First-principles data

monoclinic HfO2 in P21/c, C on O's site next to Sn on Hf's site, on the O site with 4 Hf neighbours at a mean 2.20 Å, net spin 1 μB at charge -1 and 0 μB at charge -2 by DD-r2SCAN (remark: one charge is never the lowest (negative U); the host also self-traps holes; from an extrapolated curve; such barriers missed their lab check, and real ones can be far lower) => classical h⁺ capture barrier (CCD curve crossing, q_initial = -2) 1.74 eV
Ru(0001) surface with a 1/4 ML p(2×2) oxygen adlayer in hcp hollow sites, surface O atom (bonded to 3 Ru, and to Ti of the adsorbate; 0.4 Å above the adsorbate-free surface's top heavy atom) beside intact adsorbed TiBr4, adsorption density 0.99 nm⁻² by r2SCAN ΔSCF on r2SCAN+rVV10 geometries (remark: its lab check passed, but had no case like this; partly dissociated, with a bond stretched by over 18%; at best metastable, as a reacted form is lower; a bond of the surface opens) => O 1s BE (vs. E_F, one-point calibration to experiment) 530.40 eV